Calculated properties

Br substituting for O (site 1 of 2) in FeSO4F (C2/c) (1 in 16) was studied in MGGAC (remark: not the ground state), where its net spin magnetization integrated over the cell equals 19 μB and its maximum atom-resolved spin moment equals 4.220 μB.

Within DFT-PBEsol, Cs2BrClF12 (R-3) (remark: doubtful) is found to have a reciprocal of the direction-averaged inverse hole effective mass of 8.596 m_0.

Co incorporated on the Ir sublattice (Co_Ir) (site 2 of 4) in 9M-barium iridate (sublattice concentration 1/6) was studied in r2SCAN+rVV10, where its N(E) within ~0.4 eV of E_F equals 0.356 states/eV per atom, its electron spin polarization in an energy window around E_F equals -48.09 %, its net spin magnetization integrated over the cell equals 4 μB and its maximum atom-resolved spin moment equals 0.654 μB.

Within DFT (LDA), B incorporated on the C sublattice (B_C) (3-fold site) in monoclinic Y₂Cr₂C₃ (C2/m) (sublattice concentration 1/12) (remark: doubtful: it includes the strain energy of another functional's geometry) is found to have a substitution energy E_sub of 0.36 eV.

orthorhombic BaAu₂SnS₄ (I222) was studied in DFT-PBEsol, where its incompressibility equals 32 GPa.

Ca incorporated on the In sublattice (Ca_In) in NaCl-type indium(III) phosphide (sublattice concentration 1/16) was studied in DFT (LDA), where its N(E) within ~0.4 eV of E_F equals 0.510 states/eV per atom.

Within DFT-r2SCAN, S incorporated on the Cl sublattice (S_Cl) in monoclinic CsClF₂ (C2/m) (sublattice concentration 1/8) is found to have a net spin magnetization integrated over the cell of 1 μB and a maximum atom-resolved spin moment of 0.392 μB.

Within DFT-PBEsol, tetragonal Np₂SO (P4/mmm) is found to have a net spin moment of 1.76 μB per atom.

La substituting for Ba in BaSi2 (R-3m) (1 in 8) was studied in HSEsol (remark: doubtful), where its N(E) within ~0.4 eV of E_F equals 0.183 states/eV per atom.

CuIn4 (C2/m) was studied in HSE12s, where its N(E) within ~0.4 eV of E_F equals 0.346 states/eV per atom.

Within M06-SX, triclinic Bi₃O₅ (P1̄) is found to have a computed maximum bandgap in the neighbourhood of the Fermi energy of 2.685 eV and a computed energy gap between occupied and unoccupied states of 2.685 eV.

Within DFT-r2SCAN, a neutral Zr antisite on the Mg site (Zr_Mg) (site 1 of 2) in rhombohedral Mg₄ZrNb₃N₈ (R3̄m) (cell size N_atoms = 32) is found to have a N(E) within ~0.4 eV of E_F of 0.319 states/eV per atom.

Within DFT-r2SCAN, the (110) surface of Ti3TaMn2 (P4/mmm) (8.4 Å film) is found to have an E_vac − E_F of 4.54 eV.

Within DFT-PBEsol, a neutral Li vacancy in Li4Sr3Si2N6 (C2/m) (45-atom cell) is found to have a computed maximum bandgap in the neighbourhood of the Fermi energy of 2.313 eV and a computed energy gap between occupied and unoccupied states of 0.000 eV.

orthorhombic CaNbIr₂Al (F222) was studied in r2SCAN+SOC, where its computed electronic band gap equals 0.00 eV.

Ru3Rh3Co (R3m) was studied in DFT-r2SCAN, where its N(E) within ~0.4 eV of E_F equals 1.094 states/eV per atom, its electron spin polarization in an energy window around E_F equals -10.31 % and its maximum atom-resolved spin moment equals 2.162 μB.